GGA-PBEsol run on WPtNi2 (I-4m2) finished: volume = 12.7 Å³/atom
HISS run on Fe3CoPt4 (P4/mmm, no. 123), (110) facet, 3.8 Å thick layer (remark: doubtful: it includes the strain energy of another functional's geometry) finished: E_surf = 1.90 J m⁻²
GGA-PBEsol run on Cd4ZnSeTe4 (I-4m2, no. 119) finished: c13 = 38.35 GPa, c33 = 57.27 GPa, c44 = 21.35 GPa, VRH Poisson's ratio = 0.343, polycrystalline longitudinal sound velocity = 3.368 km/s, polycrystalline transverse sound velocity = 1.646 km/s
r²SCAN run on KB2TaO6 (Pmn2_1, no. 31), neutral K monovacancy (V_K), 40-atom supercell, elemental reference states finished: formation enthalpy = 5.51 eV
GGA-PBEsol run on InGa3Al2N6 (C2, no. 5) finished: polycrystalline longitudinal sound velocity = 7.537 km/s, polycrystalline transverse sound velocity = 4.215 km/s, elastic Debye temperature θ_D = 616.1 K
r²SCAN run on SrCa3Rh (P-1, no. 2), (001) facet, 21.1 Å thick layer finished: electronic DOS in a window of about ±0.2 eV centered on the Fermi energy = 0.641 states/eV per atom
HSEsol run on AuCd-type MoPt, (110) facet, 8.1 Å thick layer finished: electronic DOS in a window of about ±0.2 eV centered on the Fermi energy = 0.590 states/eV per atom
r²SCAN+rVV10 run on TlHfSe2Cl (P21/m), (100) surface, 8.2 Å film finished: electron affinity χ = 3.76 eV
vdW-DF3-opt1 run on Nb3Ag2 (I4/mmm, no. 139) (remark: doubtful: it includes the strain energy of another functional's geometry) finished: ΔH_f = 0.09 eV per atom
BEEF-vdW run on TaPtCuZn (F-43m, no. 216), substitutional Ni on the Pt site (Ni_Pt), 1 out of 8 finished: electronic DOS in a window of about ±0.4 eV centered on the Fermi energy = 0.404 states/eV per atom
MACE-MPA-0 (machine-learned potential) run on Co3Ni3Cu (P63/m) (remark: without LO-TO splitting) finished: top zone-centre optical mode = 272 cm-1
GGA-PBEsol run on SrRh2Sn2 (I4/mmm, no. 139), (100) facet, 4.4 Å thick layer finished: work function φ = 4.02 eV
HSE run on BaEu2NiO5 (Immm, no. 71), (100) facet, 3.8 Å thick layer finished: ionization energy = 3.76 eV
GGA-PBEsol run on HfPdZn2 (F-43m, no. 216), (110) facet, 6.7 Å thick layer finished: E_surf = 1.66 J m⁻²
r²SCAN run on PbCd2STe2 (P3m1, no. 156), (11-20) facet, 4.7 Å thick layer finished: ionization energy = 5.58 eV
PBEsol+DMFT run on HfFe6Sn6 (P6/mmm, no. 191) (remark: not the ground state) finished: largest paramagnetic-state d-shell local moment at long times = 1.462 μB, max. instantaneous d moment = 2.143 μB, mass enhancement factor = 3.572